Simulation summary

crystal & symmetry & system & theory & remark & result \\
\hline
(100)-oriented BeHgZn3Te5 surface & Imm2, No. 44 & 4.3 Å slab & r2SCAN & - & computed smallest direct gap 2.013 eV \\
monoclinic Sn$_{2}$Ag$_{8}$Mg & No. 12 & (110) face, 11.8 Å thin film & vdW-DF2 & doubtful: it includes the strain energy of another functional's geometry & surface energy 0.57 J/m² \\
tetragonal Co$_{4}$LaCaAs$_{4}$ & No. 123 & (101) face, 3.7 Å thin film & r2SCAN & - & density of states within about 0.2 eV of the Fermi level 0.456 states/eV per atom; spin polarisation near the Fermi level -14.60 %; largest spin moment on one atom 1.612 μB \\
rhombohedral CdK$_{4}$Br$_{6}$ & No. 167 & neutral potassium self-interstitial ($\mathrm{K_{i}}$), vs. pure elements, 44 atoms/cell & PET-OMat-S (machine-learned potential) & doubtful & formation energy -0.78 eV \\
Sc3CP & Cmcm & S substituting for C, 1 in 6 & r2SCAN & doubtful: the average over energy may be far from the value at the Fermi level itself, and can even change the other way & density of states within about 0.4 eV of the Fermi level 0.666 states/eV per atom \\
hexagonal ZnMgSr & No. 187 & (11$\bar{2}$0) face, 9.6 Å thin film & r2SCAN & - & density of states within about 0.2 eV of the Fermi level 0.909 states/eV per atom \\
orthorhombic ScLuS$_{2}$Br$_{2}$ & No. 25 & - & r2SCAN+D3(BJ) & - & lattice constant a 3.841 Å; lattice constant b 5.177 Å; lattice constant c 8.009 Å; density 4.629 g/cm³; mean distance to the nearest neighbour 2.632 Å; mean spacing of the layers 8.009 Å \\
MnPbTeO6 & P312 & (11-20) surface, 7.7 Å film & PBEsol & not the ground state & computed band gap 0.36 eV \\
rhombohedral Zn$_{3}$Rh$_{4}$Mg & No. 166 & neutral missing zinc atom ($\mathrm{V_{Zn}}$) (site 2 of 2), vs. pure elements, 32 atoms/cell & HSE06 & doubtful: it includes the strain energy of another functional's geometry & formation energy 3.50 eV \\
monoclinic Pd$_{5}$Pt & No. 12 & (010) face, 8.2 Å thin film & EAM (force field) & - & surface energy 1.82 J/m² \\
orthorhombic AlGa$_{2}$N$_{2}$As & No. 44 & - & PBEsol & - & density of states within about 0.2 eV of the Fermi level 0.123 states/eV per atom; shear modulus (Hill average) 55.91 GPa; Young's modulus (Hill average) 146.6 GPa; Poisson's ratio (Hill average) 0.311; Vickers hardness (empirical estimate) 8.443 GPa; longitudinal speed of sound in a polycrystal 6.264 km/s \\
Cd5S2SeTe2 & Cm & (010) surface, 6.5 Å film & LDA & doubtful: it includes the strain energy of another functional's geometry & surface energy 0.42 J/m² \\
Y2ScGe2 & P4/mbm & (100) surface, 7.3 Å film & PBEsol & - & work function 3.15 eV \\
Ti2N & P-3m1 & Se substituting for N, 1 in 9 & PBEsol & - & substitution energy 4.01 eV \\
Ru2ZnAl3 & P4/mmm & (110) surface, 8.8 Å film & LDA & - & density of states within about 0.2 eV of the Fermi level 0.381 states/eV per atom \\
rhombohedral Bi$_{2}$PoSe$_{2}$ & No. 160 & - & PET-MAD-S 1.6+D3(BJ) (machine-learned potential) & - & formation energy -0.36 eV per atom \\